Computed values

With r2SCAN+rVV10, we obtain for a C atom (in C12H16HfN; bonded to 3 C and Hf; one of 2 alike) of the adsorbed product of the step O-Hf(MeCp)2(OMe)* + NH3 → O-Hf(MeCp)2(NH2)* + MeOH (earlier: Hf(MeCp)2Me(OMe) binds at O-H and loses Me as CH4) on SiO2(101) (α-cristobalite, single SiOH: 4.9 nm⁻²) (θ = 0.61 nm⁻²) (remark: the product may have lower forms) a shortest bond length C-C of 1.41 Å, a longest bond length C-C of 1.49 Å, a bond length C-Hf of 2.59 Å and a height above the adsorbate-free surface's top heavy atom of 3.1 Å.